Calculated properties

| formula | space group | system | theory | remark | result |
|---|---|---|---|---|---|
| Pt2MoZr3Si3 | Amm2 | - | r2SCAN+D3(BJ) | - | electronic DOS in a window of about ±0.2 eV centered on the Fermi energy 0.223 states/eV per atom |
| Cu3Nb | P4/mmm | - | WC | - | electronic DOS in a window of about ±0.2 eV centered on the Fermi energy 0.514 states/eV per atom; mean magnitude of the group velocity on the Fermi surface 5.412 10⁵ m/s |
| AuTiZr2N | P4/mmm | - | WC | - | electronic DOS in a window of about ±0.2 eV centered on the Fermi energy 0.690 states/eV per atom; spin polarization near the Fermi level 8.42 %; largest atomic spin magnetic moment 0.299 μB |
| rock-salt SnSb | Fm-3m | - | DFT-HSE06 | - | electronic DOS in a window of about ±0.2 eV centered on the Fermi energy 0.361 states/eV per atom; mean magnitude of the group velocity on the Fermi surface 15.43 10⁵ m/s |
| 1T-VSe2 | - | -1% uniaxial strain along [0001] | HSE06+D3(BJ) | - | electronic DOS in a window of about ±0.2 eV centered on the Fermi energy 0.200 states/eV per atom; spin polarization near the Fermi level 78.79 %; largest atomic spin magnetic moment 1.284 μB; E_strained − E_unstrained 0.280 meV atom⁻¹; axial stress under uniaxial loading (tensile positive) -0.496 GPa |
| GaRhRuSc | F-43m | - | DFT-r2SCAN | - | electronic DOS in a window of about ±0.2 eV centered on the Fermi energy 0.609 states/eV per atom; mean magnitude of the group velocity on the Fermi surface 4.615 10⁵ m/s |
| ZrNiCu4 | F-43m | on the lattice of ZrAuCu4 | DFT (LDA) | - | electronic DOS in a window of about ±0.2 eV centered on the Fermi energy 0.472 states/eV per atom |
| GaCd2Au | R3m | on the lattice of AuIn2Ga | r2SCAN+SOC | - | electronic DOS in a window of about ±0.2 eV centered on the Fermi energy 0.376 states/eV per atom; mean magnitude of the group velocity on the Fermi surface 10.02 10⁵ m/s |
| NiAgLa2Sb2 | P-6m2 | - | DFT-HSE06 | - | electronic DOS in a window of about ±0.2 eV centered on the Fermi energy 0.728 states/eV per atom |
| Sn3Ag2Ba | P6/mmm | - | DFT-r2SCAN | - | electronic DOS in a window of about ±0.2 eV centered on the Fermi energy 0.413 states/eV per atom; Voigt–Reuss–Hill shear modulus 12.90 GPa; Young's modulus (Voigt–Reuss–Hill average) 35.77 GPa; c11 63.43 GPa; c12 42.91 GPa; c13 40.54 GPa |
| Cd3N2 | R-3c | - | DFT (LDA) | - | electronic DOS in a window of about ±0.2 eV centered on the Fermi energy 0.114 states/eV per atom |
| GaPtNb6 | Pm-3 | - | DFT-PBEsol | - | electronic DOS in a window of about ±0.2 eV centered on the Fermi energy 1.483 states/eV per atom |
| CoPtO2 delafossite | - | - | vdW-DF-C09 | doubtful: the average over energy may be far from the value at the Fermi level itself, and can even change the other way | electronic DOS in a window of about ±0.2 eV centered on the Fermi energy 0.194 states/eV per atom |
| ZnPt2Sc | P4/mmm | - | DFT-HSE06 | - | electronic DOS in a window of about ±0.2 eV centered on the Fermi energy 0.209 states/eV per atom; mean magnitude of the group velocity on the Fermi surface 9.695 10⁵ m/s; Voigt–Reuss–Hill shear modulus 56.01 GPa; Young's modulus (Voigt–Reuss–Hill average) 150.7 GPa; c11 199.1 GPa; c12 168.1 GPa |
| In2LuBa | P4/mmm | - | DFT-HSE06 | - | electronic DOS in a window of about ±0.2 eV centered on the Fermi energy 0.573 states/eV per atom; mean magnitude of the group velocity on the Fermi surface 5.808 10⁵ m/s |
| MgY2Al7 | P-4m2 | - | WC | doubtful | electronic DOS in a window of about ±0.2 eV centered on the Fermi energy 0.424 states/eV per atom |
| Sc3Si | Pm-3m | on the lattice of Sc3Ga | DFT-PBEsol | - | electronic DOS in a window of about ±0.2 eV centered on the Fermi energy 1.670 states/eV per atom; mean magnitude of the group velocity on the Fermi surface 2.177 10⁵ m/s; isotropically averaged Drude plasma energy 3.969 eV; (ρλ)_avg over directions 9.150 10⁻¹⁶ Ω m² |
| Pt3PdHf2 | P4mm | - | DFT (LDA) | - | electronic DOS in a window of about ±0.2 eV centered on the Fermi energy 0.568 states/eV per atom |
| rutile IrO2 | - | +3% uniaxial strain along [001] | LAK | - | electronic DOS in a window of about ±0.2 eV centered on the Fermi energy 0.523 states/eV per atom; E_strained − E_unstrained 14.91 meV atom⁻¹; axial stress under uniaxial loading (tensile positive) 14.93 GPa |
| Pb5Mg | P-62m | - | DFT-r2SCAN | - | electronic DOS in a window of about ±0.2 eV centered on the Fermi energy 0.525 states/eV per atom |
| ZrGa2 | P6/mmm | +4.5% shear strain between [0001] and [11-20] | r2SCAN+SOC | - | electronic DOS in a window of about ±0.2 eV centered on the Fermi energy 0.171 states/eV per atom; E_strained − E_unstrained 9.426 meV atom⁻¹; τ_shear 3.782 GPa |
| ZrMg2Ga | I4/mmm | on the lattice of ZrIn2Ga | HSEsol | - | electronic DOS in a window of about ±0.2 eV centered on the Fermi energy 0.812 states/eV per atom; mean magnitude of the group velocity on the Fermi surface 3.843 10⁵ m/s |
| Ga3Ag2Ba | P6/mmm | on the lattice of BaAg2Sn3 | DFT (LDA) | - | electronic DOS in a window of about ±0.2 eV centered on the Fermi energy 0.504 states/eV per atom |
| AgSb2 | P-3m1 | on the lattice of CdSb2 | PBEsol+D3 | - | electronic DOS in a window of about ±0.2 eV centered on the Fermi energy 0.460 states/eV per atom; mean magnitude of the group velocity on the Fermi surface 8.532 10⁵ m/s |